{"compound": "Ba3Si6O9N4", "space_group": "P3", "system": "at 600 K", "method": "DFT-r2SCAN", "Λ_median of heat-carrying phonons [nm]": 13, "median group velocity of heat-carrying phonons [km s⁻¹]": 2.7, "median τ of heat-carrying phonons [ps]": 4.5}
{"compound": "calcium metavanadate (CaV2O6)", "space_group": "C2/m", "system": "at 300 K", "method": "DFT-r2SCAN", "Λ_median of heat-carrying phonons [nm]": 6.9, "median group velocity of heat-carrying phonons [km s⁻¹]": 3.3, "median τ of heat-carrying phonons [ps]": 2.3}
{"compound": "GaCrTeO6", "space_group": "P42nm", "system": "at 300 K", "method": "r2SCAN+U", "Λ_median of heat-carrying phonons [nm]": 99, "median group velocity of heat-carrying phonons [km s⁻¹]": 4.2, "median τ of heat-carrying phonons [ps]": 19}
{"compound": "MgZn2-type CrBe2", "system": "at 600 K", "method": "DFT-r2SCAN", "Λ_median of heat-carrying phonons [nm]": 41, "median group velocity of heat-carrying phonons [km s⁻¹]": 5.4, "median τ of heat-carrying phonons [ps]": 7.5}
{"compound": "AlSe", "space_group": "C2/m", "system": "at 300 K", "method": "r2SCAN+rVV10", "Λ_median of heat-carrying phonons [nm]": 43, "median group velocity of heat-carrying phonons [km s⁻¹]": 2.0, "median τ of heat-carrying phonons [ps]": 18}
{"compound": "Sr2CoNbO6", "space_group": "Fm-3m", "system": "at 300 K", "method": "r2SCAN+U", "Λ_median of heat-carrying phonons [nm]": 7.6, "median group velocity of heat-carrying phonons [km s⁻¹]": 3.7, "median τ of heat-carrying phonons [ps]": 2.1}
{"compound": "Sr6Cr9O2S22", "space_group": "R-3", "system": "at 600 K", "method": "DFT-r2SCAN", "Λ_median of heat-carrying phonons [nm]": 5.9, "median group velocity of heat-carrying phonons [km s⁻¹]": 2.0, "median τ of heat-carrying phonons [ps]": 2.5}
{"compound": "MgCdSe2", "space_group": "I-42d", "system": "at 300 K", "method": "r2SCAN+rVV10", "Λ_median of heat-carrying phonons [nm]": 120, "median group velocity of heat-carrying phonons [km s⁻¹]": 1.9, "median τ of heat-carrying phonons [ps]": 54}
{"compound": "yttrium(III) selenide (Y2Se3)", "space_group": "Fddd", "system": "at 600 K", "method": "r2SCAN+rVV10", "Λ_median of heat-carrying phonons [nm]": 28, "median group velocity of heat-carrying phonons [km s⁻¹]": 2.1, "median τ of heat-carrying phonons [ps]": 11}
{"compound": "SrMnAsF", "space_group": "P4/nmm", "system": "at 600 K", "method": "DFT-r2SCAN", "Λ_median of heat-carrying phonons [nm]": 12, "median group velocity of heat-carrying phonons [km s⁻¹]": 2.4, "median τ of heat-carrying phonons [ps]": 4.7}
{"compound": "RbCrCl3", "space_group": "P-1", "system": "at 300 K", "method": "r2SCAN+U+rVV10", "Λ_median of heat-carrying phonons [nm]": 4.1, "median group velocity of heat-carrying phonons [km s⁻¹]": 1.8, "median τ of heat-carrying phonons [ps]": 2.2}
{"compound": "GeVO4", "space_group": "I41md", "system": "at 300 K", "method": "r2SCAN+U", "Λ_median of heat-carrying phonons [nm]": 49, "median group velocity of heat-carrying phonons [km s⁻¹]": 4.5, "median τ of heat-carrying phonons [ps]": 9.7}